DFT results

When BaSn₂ (space group P6₃/mmc) is calculated with HSEsol+SOC, the calculated band gap is 0.00 eV.